We ran r2SCAN on HSE06 geometries on an O monovacancy adjacent to Li at the Ga position in monoclinic gallia (charge +1, spin 1/2, on the Ga site with 4 O at a mean 1.84 Å and the O site with 3 Ga at a mean 1.91 Å, about C1 symmetry, nucleus: Ga with 4 O at 1.83 to 1.89 Å, 1.89 Å from the atom with the most spin) and found that its net spin within the atom's Voronoi cell is -0.007 electrons.

We ran a mean-field microkinetic model on rev-vdW-DF2 (worse than guessing on published processes) on thermally activated ALD of Ir on the (211) face of iridium by dosing Ir(MeCp)(1,3-cyclohexadiene), then O3 and finally H2 in each cycle (doses: 10 Pa for 2 s then 100 Pa for 10 s then 100 Pa for 10 s, with 5 s purges, chd: 1,3-cyclohexadiene) (remark: this model missed its lab check; every site acts as a step edge in the model; the precursor already loosens a ligand as it lands; the model has no sink for the precursor's carbon, so any that stays limits growth; no growth of Ir; that may be false, as this functional puts deposition too far uphill; a gap in growth may be false, as a full layer can jam in the model) and found that its net Ir growth per cycle at 100 °C is 0.0058 atoms/nm².

We ran ωB97X-D3(BJ) on the homogeneous gas-phase protolytic reaction between ReF6 and CH3OH producing Re(CH3O)F5 and HF and found that its Re–F interatomic distance for the bond that reacts in the first reactant is 1.82 Å, its Mayer's bond order for the reacting rhenium-fluorine bond in the first-listed reactant is 1.07, its Hirshfeld charge of Re in the first reactant is 0.92 e, its second reactant's reacting H–O bond length is 0.96 Å and its Mayer bond index for the H-O bond that reacts in the second reactant is 0.98.

We ran RPBE on F diffusion along the (11-24)[1-100] symmetric tilt grain boundary in hcp Ru (remark: the same calculation in r2SCAN missed its lab check) and found that its substitutional F energy relative to the most stable F site there is 0.00 eV and its ΔE(F_i) relative to the most stable F state there is 0.14 eV.

When a C atom (in C5H5F3O2; bonded to 2 C and O) of reacted trifluoroacetylacetone (enol) (turned into C6H8F3O2 (with CH3 from the slab, on Si)) on α-cristobalite SiO2(101) surface with 2.4 OSi(CH3)3 and 2.4 OH groups per nm² (surface coverage 0.61 nm⁻²) is calculated with r2SCAN on r2SCAN+rVV10 geometries (remark: one of several forms of this termination; other products may be lower), the ground-state q_Bader(C) is 0.55 e, the Bader charge of C with the core hole (hole charge included) is -0.60 e and the increase in the adsorbate's Bader electron population with the core hole (an overestimate of the charge transfer) is 0.18.

When P on Ge's site next to P on Ge's site in diamond-cubic Ge in Fd-3m (net spin 1 μB at charge +1 and 0 μB at charge 0) is calculated with r2SCAN (remark: the pair isn't bound at some charges; such values missed their lab check), the emission FWHM at 0 K for electron capture in charge state +1 is 0.07 eV.

When oxygen vacancy near the Al2O3/Ge(001) interface (6.0 Å into the amorphous Al2O3 from interface 1, the upper (001) face of Ge against Al2O3, total charge +1, reaction: H in the O vacancy → the vacancy + H on a nearby anion) is calculated with HSE06 (remark: one path at one site in one model; a route with other bond changes is lower; an end point may not be fully relaxed; more than one step, with one saddle converged; the path dips below its start; not checked against measurements), the activation energy of the forward reaction is 2.54 eV.

When substitutional P on the C site at the Si core of the basal 90° Shockley partial dislocation in carborundum (SiC) in P6_3mc (4H polytype, Burgers vector 1/3⟨1-100⟩, line along ⟨11-20⟩, glide plane (0001), core structure: glide set, with the double-period reconstruction, one defect per 12.3 Å of line) is calculated with HSE06 on r2SCAN geometries (remark: the same calculation in r2SCAN missed its lab check in Si), the segregation energy to the dislocation for charge state +1, sign chosen so that positive means attraction is 1.62 eV.

We ran rev-vdW-DF2 on CCC adsorbed on Al/Cu-terminated θ-CuAl2 (101) slab (remark: this method missed its lab check; the surface itself rearranges) and found that its formation energy w.r.t. CH4(g) + H2(g) is 5.82 eV.

We ran r2SCAN+rVV10 on initially bare ZrN(100), after adsorbing 4.8 Br per nm² (0.84 nm² cell) and found that its initial mean Bader charge of surface Zr later bonded to 1 added Br is 1.99 e, its mean net atomic charge (Bader) after modification, surface Zr with 1 added Br neighbours is 2.21 e, its avg. Zr-N back bond length, surface before modification, intact bonds, surface Zr with 1 added Br is 2.268 Å and its avg. Zr-N back bond length, modified surface, intact bonds, surface Zr with 1 added Br is 2.310 Å.

When the reaction Si2Cl6* → 2 SiCl3* on Ni-terminated δ-Ni2Si(100) (axes b < a < c) precovered with 3.8 CO per nm² (simulation cell of 1.05 nm² in the surface plane) is calculated with harmonic transition-state theory on r2SCAN+rVV10//rev-vdW-DF2 (remark: the same calculation in rev-vdW-DF2 missed its lab check on clean surfaces' barriers; the layer rearranges into a higher form than its reference, and a lower one may exist; DFT didn't follow the whole path; may be too fast, as any rise to the separated fragments isn't counted), the log10 k_fwd (s⁻¹) at 200 °C is -2.9, the log10 k_fwd (s⁻¹) at 300 °C is -0.2, the log10 k_fwd (s⁻¹) at 400 °C is 1.7 and the base-10 logarithm of the reaction probability per incident gas molecule at 300 °C, if not blocked by the layer is -11.3.

When an O atom (neighbours Zn at 1.93 Å (which has 4 O), Zn at 2.01 Å (3 O), Zn at 2.07 Å (4 O), In at 2.21 Å (6 O); 3.2 Å from the defect) at interstitial H (charge -1; as H on metal; nearest metals Zn at 1.7 Å, Zn at 1.9 Å, Zn at 2.5 Å, Zn at 2.8 Å and Zn at 3.1 Å) in a-In–Ga–Zn–O with cation ratio In:Ga:Zn = 2:1:3 is calculated with HSE06 ΔSCF on r2SCAN geometries (remark: not checked against measurements; a learned potential made the glass; usually not the lowest form at this charge; includes a lasting rearrangement of the glass; without the cell's charged background, about 0.2 eV higher per unit of positive charge), the oxygen 1s core-level binding energy minus its mean value in the film without defects is -0.13 eV.

When an N atom (bonded to H and C) of gaseous isocyanic acid (HNCO) (isolated molecule) is calculated with CCSD(T) with a fixed core hole on r2SCAN+rVV10 geometries, the ΔE_B(N 1s) relative to N bound to 3 H in NH3(g) is 0.82 eV.

We ran LAK ΔSCF on r2SCAN geometries on an O atom (neighbours Zn at 2.03 Å (which has 5 O), Zn at 2.06 Å (5 O), In at 2.08 Å (5 O), In at 2.32 Å (5 O)) in a-In–Ga–Zn–O with cation ratio In:Ga:Zn = 5:1:3 (quenched structure 6, no defects) (remark: not checked against measurements; a learned potential made the glass) and found that its oxygen 1s core-level binding energy minus its mean value in the film without defects is -0.27 eV.

When an O atom (neighbours Ga at 1.82 Å (which has 4 O), Ga at 1.86 Å (4 O), Zn at 1.91 Å (3 O); 3.62 Å from the defect) at an O vacancy (charge 0; the missing O was bonded to 2 Ga and 1 Zn; nearest metals Ga at 0.9 Å, Ga at 2.0 Å, Zn at 2.2 Å, Zn at 2.9 Å and Ga at 3.2 Å) in a-In–Ga–Zn–O with cation ratio In:Ga:Zn = 2:3:1 is calculated with LAK on r2SCAN geometries (remark: such values missed their lab check; a learned potential made the glass; includes a lasting rearrangement of the glass), the nuclear quadrupole coupling constant C_Q of ¹⁷O is 4.97 MHz and the asymmetry parameter η of the electric field gradient tensor is 0.57.

We ran optB88-vdW//rev-vdW-DF2 on PH3 adsorbed on Si-terminated Mo5Si3(110) (remark: the same calculation in rev-vdW-DF2 missed its lab check) and found that its E_ads (negative if bound) is -1.31 eV.

When an O atom (neighbours Ga at 1.88 Å (which has 4 O), Ga at 1.89 Å (4 O), Ga at 1.98 Å (4 O); 2.21 Å from the defect) at an O vacancy (charge +2; the missing O was bonded to 1 In and 2 Ga; nearest metals Ga at 2.1 Å, Ga at 2.4 Å, In at 2.5 Å, Ga at 3.6 Å and Ga at 3.6 Å) in a-InGaO (In:Ga = 1:5) is calculated with r2SCAN ΔSCF (remark: not checked against measurements; a learned potential made the glass; includes a lasting rearrangement of the glass; without the cell's charged background, about 0.2 eV higher per unit of positive charge), the oxygen 1s core-level binding energy minus its mean value in the film without defects is 1.05 eV.

When [VF5(H2O)]- in aqueous media (octahedral coordination, spin doublet) is calculated with B3LYP-D4/C-PCM with 12 explicit outer waters, the average vanadium–fluorine bond length is 1.841 Å, the V–water bond distance (avg.) is 2.007 Å, the n_HB donated to outer-shell waters is 2 and the hydrogen-bond number N_HB (donor: outer waters, acceptor: solute) is 5.

When vacancy-mediated migration of Pt in iridium monosilicide (IrSi) in Pnma (at a Si lattice site with a paired Si vacancy, cell axes ordered b < a < c, rich limits bounded by the pure elements or by spontaneously forming vacancies, no competing compounds included) is calculated with r2SCAN (remark: this method missed its lab check; an upper bound; diffusion in real samples may be far faster), the Ir-rich activation energy for diffusion via equilibrium vacancies is 2.32 eV and the Si-rich activation energy for diffusion via equilibrium vacancies is 3.78 eV.

We ran HSE06 on r2SCAN geometries on an H atom (neighbours Ga at 1.58 Å (which has 3 O); nearest O at 2.69 and 2.90 Å) at an O vacancy holding one H (charge 0; as H on metal; the missing O was bonded to 1 In and 2 Ga; nearest metals Ga at 1.7 Å, In at 2.1 Å, Ga at 2.4 Å, In at 3.0 Å and Ga at 3.6 Å) in a-InGaO (In:Ga = 1:2) (remark: not checked against measurements; a learned potential made the glass; it may ionize in a larger cell; this form is never the stable one in HSE06) and found that its A_iso(¹H) is 62.6 MHz, its smallest-magnitude principal value of the ¹H hyperfine tensor is 57.6 MHz, its ¹H HFCC (intermediate-magnitude principal component) is 59.9 MHz and its ¹H A-tensor principal value (largest by absolute value) is 70.3 MHz.

We ran r2SCAN+rVV10 on the etch step (*Si)2(*SiH)Si• + COF2(g) → (*Si)2(*SiH)SiF + COF(g) (the dangling bond taking F from COF2) on silicon (100) surface in the 2×1 reconstruction with one hydrogen atom at each end of every dimer (periodic slab with a lateral area of 1.18 nm²) (remark: its k-points omit Γ, so the gap may be too wide) and found that its lowest unoccupied orbital energy ε_LUMO of the slab relative to E_vac (post-step, any volatile product removed) is -3.79 eV.

When an O dangling bond (backed by one Si) with added F near the interface of SiO2 on Si(001) (model 3) (z = 5.4 Å into amorphous SiO2, with z = 0 at interface 1) is calculated with HSE06 (remark: one site in one model; the site was built around H, so may be tight; a lower structure may be missing; not checked against measurements), the binding energy of F relative to a free F atom (positive if bound), charge state 0 before and after binding is 1.94 eV.

We ran HSE06 on r2SCAN geometries on an O atom (bonded to 1 In and 2 Ga; 2.63 Å from the defect) at interstitial H (charge +1; as a hydroxyl; nearest metals Ga at 2.4 Å, Zn at 2.5 Å, Ga at 3.2 Å, Ga at 3.3 Å and In at 3.4 Å) in non-crystalline InGaZnO4 formed by cooling at 270 kelvin per picosecond (remark: such values missed their lab check; a learned potential made the glass) and found that its nuclear quadrupole coupling constant C_Q of ¹⁷O is 4.89 MHz.

We ran optB88-vdW//rev-vdW-DF2 on H adatom on Rh(111) at an hfac precoverage of 1.3×10¹⁴ cm⁻² (1.57 nm² cell, hfac: hexafluoroacetylacetonate) (remark: the same calculation in rev-vdW-DF2 missed its lab check on clean surfaces; the clean surface's cell may differ in width) and found that its ΔΔE_ads vs. clean surface (positive = weaker binding) is 0.02 eV.